Calculated properties

[r²SCAN+D3(BJ)] monoclinic PS2 (space group C2/m), keeping the AsS2 lattice: mh* (harmonic average over directions) = 0.316 mₑ
[PBEsol] monoclinic Sr2MnO3 (space group C2/c), +1% (001) biaxial strain (remark: not the ground state; doubtful): mh* (harmonic average over directions) = 2.606 mₑ
[PBEsol] Y3TaO7 (space group Cmcm), -3% biaxial strain in the (010) plane: mh* (harmonic average over directions) = 1.796 mₑ, strain-induced change in total energy = 25.88 meV/atom, average in-plane stress (σxx + σyy)/2 (tensile > 0) = -10.76 GPa
[HSE06+D3(BJ)] triclinic C20H17N3O3 (space group P1), at p = 0.5 GPa (remark: doubtful): mh* (harmonic average over directions) = 3.712 mₑ
[rVV10] C6H22F4N2Sn (space group P-1) (remark: doubtful): mh* (harmonic average over directions) = 5.640 mₑ
[r²SCAN+rVV10+SOC] monoclinic C7H5IO2 (space group P21), at p = 4.5 GPa: mh* (harmonic average over directions) = 1.149 mₑ
[r2SCAN] cubic BaTiO3 (space group Pm-3m), -2.4% biaxial strain in the (001) plane (remark: doubtful): mh* (harmonic average over directions) = 1.191 mₑ, strain-induced change in total energy = 17.88 meV/atom
[TASK] tetragonal BiGaO3 (space group P4mm): mh* (harmonic average over directions) = 0.750 mₑ
[PBEsol] triclinic CsGeTaS5 (space group P-1), +2.4% (001) biaxial strain (remark: doubtful): mh* (harmonic average over directions) = 1.268 mₑ
[r2SCAN] monoclinic InAl7As7Bi (space group Cm): mh* (harmonic average over directions) = 0.351 mₑ
[PBEsol] orthorhombic InVO4 (space group Cmcm), +1% (001) biaxial strain (remark: doubtful): mh* (harmonic average over directions) = 1.944 mₑ
[r2SCAN] Rb2Pt3S4 (space group Fmmm), -2% biaxial strain in the (001) plane (remark: doubtful): mh* (harmonic average over directions) = 1.147 mₑ
[PBEsol] Ag3TlZrS4 (space group P-43m), -0.5% biaxial strain in the (001) plane: mh* (harmonic average over directions) = 0.743 mₑ, strain-induced change in total energy = 0.335 meV/atom, average in-plane stress (σxx + σyy)/2 (tensile > 0) = -0.370 GPa
[optPBE-vdW] C14H12Ag2F6N4S4 (space group P-1) (remark: doubtful): mh* (harmonic average over directions) = 7.183 mₑ
[r2SCAN] rhombohedral Ir4As4Te3Se (space group R3): mh* (harmonic average over directions) = 0.354 mₑ
[rVV10] monoclinic C5H10N2O2 (space group C2/c): mh* (harmonic average over directions) = 3.786 mₑ
[HSEsol] triclinic C4H4TlI3N2 (space group P-1), at p = 4 GPa (remark: doubtful): mh* (harmonic average over directions) = 2.191 mₑ
[BEEF-vdW] tetragonal Sr2PbO4 (space group I4/mmm): mh* (harmonic average over directions) = 1.555 mₑ, Voigt–Reuss–Hill shear modulus = 48.63 GPa, modulus of elasticity (Hill average) = 123.2 GPa, elastic modulus C11 = 160.2 GPa, elastic modulus C12 = 31.18 GPa
[r2SCAN] orthorhombic Ga3Al2P4Sb (space group Imm2), +3% (001) biaxial strain: mh* (harmonic average over directions) = 0.267 mₑ, strain-induced change in total energy = 15.14 meV/atom, average in-plane stress (σxx + σyy)/2 (tensile > 0) = 3.586 GPa
[PBEsol] AgGaTe2 (space group I-42d) (remark: doubtful: the gap is so narrow that the bands may be inverted): mh* (harmonic average over directions) = 0.076 mₑ
[LDA] cubic CuAlF4 (space group P-43m), at p = 6 GPa (remark: doubtful): mh* (harmonic average over directions) = 6.673 mₑ
[MS0] ZnSnSSe (space group P63mc): mh* (harmonic average over directions) = 0.619 mₑ, median ħω of optical transitions = 4.534 eV
[PBEsol] triclinic AlGa3Sn4O14 (space group P1), keeping the AlGa3Ge4O14 lattice (remark: doubtful: a control may not isolate what it is meant to, or may not be quite as described): mh* (harmonic average over directions) = 6.067 mₑ
[HSE06] monoclinic C10H8I2N2Pt (space group C2/c) (remark: doubtful): mh* (harmonic average over directions) = 2.698 mₑ